Calculated properties

Q: What does BLYP give for a film with its surfaces parallel to the (010) planes of V2Ti3C5 (thickness ~8 Å, Zr replacing the outermost Ti atoms)?
A: The work function is 2.95 eV.

Q: What does PBEsol give for the (10-10) surface of K2AgVCl6 (P-3m1) (5.9 Å film)?
A: The surface energy is 0.09 J/m².